Simulation summary

[ωB97X-D3(BJ)] gaseous GaMe(OAc)⁻, singlet, anion of: (acetato)(methyl)gallium: Hirshfeld charge on the Ga atom = -0.06 e, Hirshfeld charge on the methyl ligand = -0.37 e, Hirshfeld charge on the acetato ligand = -0.57 e
[ωB97X-D3(BJ)] gaseous GaH2(OH)⁻, doublet, anion of: dihydrido(hydroxo)gallium: Hirshfeld charge on the Ga atom = -0.15 e, least positive Hirshfeld charge on one lone H on the central Ga = -0.23 e, most positive Hirshfeld charge on one lone H on the central Ga = -0.21 e, Hirshfeld charge on the hydroxo ligand = -0.40 e, Hirshfeld spin population on the Ga atom = 0.79, lowest Hirshfeld spin population on one lone H on the central Ga = 0.06
[ωB97X-D3(BJ)] gaseous GaF2(NH2)⁻, doublet, anion of: amidodifluorogallium: Hirshfeld charge on the Ga atom = 0.17 e, Hirshfeld charge on each F atom = -0.42 e, Hirshfeld charge on the amido ligand = -0.33 e, Hirshfeld spin population on the Ga atom = 0.73, Hirshfeld spin population on each F atom = 0.06, Hirshfeld spin population on the amido ligand = 0.15
[ωB97X-D3(BJ)] gaseous GaMe2(NSi2H6), name: (disilylamido)dimethylgallium: Hirshfeld charge on the Ga atom = 0.56 e, Hirshfeld charge on each methyl ligand = -0.13 e, Hirshfeld charge on the disilylamido ligand = -0.30 e
[ωB97X-D3(BJ)] gaseous GaMe2(CF3)⁺, doublet, cation of: dimethyl(trifluoromethyl)gallium: Hirshfeld charge on the Ga atom = 0.72 e, Hirshfeld charge on each methyl ligand = 0.03 e, Hirshfeld charge on the trifluoromethyl ligand = 0.22 e, Hirshfeld spin population on the Ga atom = 0.10, Hirshfeld spin population on each methyl ligand = 0.03, Hirshfeld spin population on the trifluoromethyl ligand = 0.84
[ωB97X-D3(BJ)] gaseous GaHEt⁻, singlet, anion of: ethylhydridogallium: Hirshfeld charge on the Ga atom = -0.29 e, Hirshfeld charge on the lone H on the central Ga = -0.27 e, Hirshfeld charge on the ethyl ligand = -0.44 e
[ωB97X-D3(BJ)] gaseous GaMe2(NC4H8), name: dimethyl(pyrrolidino)gallium: Hirshfeld charge on the Ga atom = 0.51 e, Hirshfeld charge on each methyl ligand = -0.16 e, Hirshfeld charge on the pyrrolidino ligand = -0.19 e
[ωB97X-D3(BJ)] gaseous GaMe(PH3)⁺, doublet, cation of: methyl(phosphine)gallium: Hirshfeld charge on the Ga atom = 0.54 e, Hirshfeld charge on the methyl ligand = 0.01 e, Hirshfeld charge on the phosphine ligand = 0.45 e, Hirshfeld spin population on the Ga atom = 0.66, Hirshfeld spin population on the methyl ligand = 0.21, Hirshfeld spin population on the phosphine ligand = 0.13
[ωB97X-D3(BJ)] gaseous Ga(SMe)3, name: tris(methanethiolato)gallium: Hirshfeld charge on the Ga atom = 0.36 e, Hirshfeld charge on each methanethiolato ligand = -0.12 e
[ωB97X-D3(BJ)] gaseous GaMe2(SiH3), name: dimethyl(silyl)gallium: Hirshfeld charge on the Ga atom = 0.43 e, Hirshfeld charge on each methyl ligand = -0.16 e, Hirshfeld charge on the silyl ligand = -0.11 e
[ωB97X-D3(BJ)] gaseous GaFI2, name: fluorodiiodogallium: Hirshfeld charge on the Ga atom = 0.46 e, Hirshfeld charge on the F atom = -0.30 e, Hirshfeld charge on each I atom = -0.08 e
[ωB97X-D3(BJ)] gaseous GaMe2(dmae), name: (2-dimethylaminoethoxo)dimethylgallium: Hirshfeld charge on the Ga atom = 0.45 e, Hirshfeld charge on each methyl ligand = -0.19 e, Hirshfeld charge on the 2-dimethylaminoethoxo ligand = -0.06 e
[ωB97X-D3(BJ)] gaseous GaOI⁻, doublet, anion of: iodooxogallium: Hirshfeld charge on the Ga atom = 0.07 e, Hirshfeld charge on the O atom = -0.64 e, Hirshfeld charge on the I atom = -0.43 e, Hirshfeld spin population on the Ga atom = 0.52, Hirshfeld spin population on the O atom = 0.28, Hirshfeld spin population on the I atom = 0.20
[ωB97X-D3(BJ)] gaseous Ga(NCO)3, name: tris(isocyanato)gallium: Hirshfeld charge on the Ga atom = 0.79 e, Hirshfeld charge on each isocyanato ligand = -0.26 e
[ωB97X-D3(BJ)] gaseous GaH3(SMe2)⁺, doublet, in loosely held pieces, cation of: (dimethyl sulfide)trihydridogallium (remark: DFT may falsely share the charge between the ion's pieces): Hirshfeld charge on the Ga atom = 0.54 e, Hirshfeld spin population on the Ga atom = 0.27
[ωB97X-D3(BJ)] gaseous GaMeEt⁻, singlet, anion of: ethyl(methyl)gallium: Hirshfeld charge on the Ga atom = -0.19 e, Hirshfeld charge on the methyl ligand = -0.39 e, Hirshfeld charge on the ethyl ligand = -0.42 e
[ωB97X-D3(BJ)] gaseous GaH(NH2)⁺, singlet, cation of: amidohydridogallium: Hirshfeld charge on the Ga atom = 0.94 e, Hirshfeld charge on the lone H on the central Ga = 0.02 e, Hirshfeld charge on the amido ligand = 0.04 e
[ωB97X-D3(BJ)] gaseous GaH3(C2H4)⁺, doublet, rearranged, cation of: (ethylene)trihydridogallium: Hirshfeld charge on the Ga atom = 0.69 e, Hirshfeld spin population on the Ga atom = 0.20
[ωB97X-D3(BJ)] gaseous Ga(O2CH)2, name: bis(formato)gallium: Hirshfeld charge on the Ga atom = 0.49 e, Hirshfeld charge on each formato ligand = -0.24 e, Hirshfeld spin population on the Ga atom = 0.74, Hirshfeld spin population on each formato ligand = 0.13
[ωB97X-D3(BJ)] gaseous Ga(NCO)⁻, doublet, anion of: (isocyanato)gallium: Hirshfeld charge on the Ga atom = -0.39 e, Hirshfeld charge on the isocyanato ligand = -0.61 e, Hirshfeld spin population on the Ga atom = 0.91, Hirshfeld spin population on the isocyanato ligand = 0.09
[ωB97X-D3(BJ)] gaseous GaCl(OMe), name: chloro(methoxo)gallium: Hirshfeld charge on the Ga atom = 0.45 e, Hirshfeld charge on the Cl atom = -0.22 e, Hirshfeld charge on the methoxo ligand = -0.22 e, Hirshfeld spin population on the Ga atom = 0.69, Hirshfeld spin population on the Cl atom = 0.14, Hirshfeld spin population on the methoxo ligand = 0.16
[ωB97X-D3(BJ)] gaseous GaMe(NH3), name: ammine(methyl)gallium: Hirshfeld charge on the Ga atom = 0.10 e, Hirshfeld charge on the methyl ligand = -0.28 e, Hirshfeld charge on the ammine ligand = 0.19 e
[ωB97X-D3(BJ)] gaseous GaMe(NH2)2⁺, doublet, cation of: diamido(methyl)gallium: Hirshfeld charge on the Ga atom = 0.68 e, Hirshfeld charge on the methyl ligand = 0.00 e, least positive Hirshfeld charge on one amido ligand = -0.04 e, most positive Hirshfeld charge on one amido ligand = 0.37 e, Hirshfeld spin population on the Ga atom = 0.02, Hirshfeld spin population on the methyl ligand = 0.00
[ωB97X-D3(BJ)] gaseous GaCl2(NEtMe), name: dichloro(ethylmethylamido)gallium: Hirshfeld charge on the Ga atom = 0.52 e, Hirshfeld charge on each Cl atom = -0.21 e, Hirshfeld charge on the ethylmethylamido ligand = -0.11 e